When V_O + S near the interface of a-HfO<sub>2</sub> on a-In<sub>2</sub>O<sub>3</sub> (1.0 Å from interface 1 on the amorphous HfO<sub>2</sub> side) is calculated with TASK (remark: one site in one model; includes a wider rearrangement of the stack; its depth differs with its charge; the same calculation in HSE06 missed its lab check), the ε(+6/+2) − E<sub>VBM</sub>, a-In<sub>2</sub>O<sub>3</sub> is 0.55 eV.